Simulation summary

Task: estimate the SOGGA result for La4FeCo3Sn4N4 (I-42m, No. 121) (remark: doubtful: it includes the strain energy of another functional's geometry).
Answer: mixing energy relative to LaCoSnN and LaFeSnN in the P4/nmm structure 4.824 meV per atom